Calculated properties

CsHgCo2Br8 (space group R-3); r2SCAN+U+rVV10; absolute value of eQV_zz/h at the mercury nucleus 17.6 MHz; highest ν_NQR(Hg) 8.81 MHz; η_Q(Co) 0.38
Fe5Ir (space group P4/mmm); r2SCAN; first (lowest) plasmon energy 14.74 eV; width of the hyperbolic region 0.00 eV
C4H7NO4 (space group P21); r2SCAN+rVV10; one-dimensional r.m.s. amplitude of vibration of carbon atoms at 298 K 0.122 Å; one-dimensional r.m.s. amplitude of vibration of hydrogen atoms at 298 K 0.182 Å; one-dimensional r.m.s. amplitude of vibration of oxygen atoms at 298 K 0.159 Å; one-dimensional r.m.s. amplitude of vibration of nitrogen atoms at 298 K 0.122 Å
Ag2HgSnSe2S2 (space group Fmm2), p-type carriers; HSE06 with spin–orbit coupling; S at carrier concentration 1e+18 cm⁻³ and T = 300 K 462 uV/K; S at carrier concentration 1e+19 cm⁻³ and T = 300 K 271 uV/K; S at carrier concentration 1e+20 cm⁻³ and T = 300 K 118 uV/K; S at carrier concentration 1e+21 cm⁻³ and T = 300 K 74 uV/K
Mg3Cr3O8 (space group R-3m); HSE06; largest magnitude of the magnetisation integrated over one Cr-centred atomic sphere 2.56 μB
sulvanite Cu3NbS4 (space group P-43m), using the r²SCAN-relaxed structure; G₀W₀@HSE06; theoretical direct gap E_g^dir 3.51 eV
Bi2Te3 on GeI2; HSE06 with a spin-orbit shift; theoretical bandgap of GeI2 2.665 eV; theoretical bandgap of Bi2Te3 0.439 eV
CeCuSn (space group P63/mmc); r2SCAN; absorption cross section per particle volume (C_abs/V) for a small sphere immersed in water, 400 to 700 nm 18 μm²/μm³; absorption cross section per particle volume (C_abs/V) for a small sphere immersed in water, 700 to 1350 nm 4.8 μm²/μm³
InSiTe (space group R-3m), neutral missing indium atom (v_In), In-rich; r2SCAN+rVV10; formation energy before relaxation 3.11 eV
Sr2IrCu (space group R3m), Mössbauer hyperfine parameters of 193Ir; r2SCAN+rVV10; Mössbauer quadrupole splitting of iridium 2.27 mm/s; V_zz(Ir) 14.7 ×10²¹ V/m²; η_Q(Ir) 0.00
C9H6EuN3O7 (space group P-1); r2SCAN+rVV10 shifted to the HSE06 gap; 589 nm absorption coefficient due to k-conserving transitions 16 per μm
AuSnTe (space group P213), Mössbauer hyperfine parameters of 197Au; r2SCAN+rVV10; Mössbauer quadrupole splitting of gold -0.26 mm/s; V_zz(Au) -2.43 ×10²¹ V/m²; η_Q(Au) 0.00
AgAuSn2Se4 (space group Fmm2); r2SCAN+rVV10; V_zz(Au) -15.8 ×10²¹ V/m²; η_Q(Au) 0.75; absolute value of eQV_zz/h at the gold nucleus 209 MHz; highest ν_NQR(Au) 114 MHz
Tl4HgI6 (space group P4/mnc); r2SCAN+rVV10; V_zz(Hg) -37.3 ×10²¹ V/m²; η_Q(Hg) 0.00; absolute value of eQV_zz/h at the mercury nucleus 349 MHz; highest ν_NQR(Hg) 174 MHz
Ta4Mn5Al (space group P4/mmm); r2SCAN with spin–orbit coupling; orbital moment per Al atom (M ∥ c) -0.003 μB; Al orbital moment for magnetization along the a axis -0.004 μB
Ca2Ag2IrO6 (space group C2/m); r2SCAN; η_Q(Ag) 0.14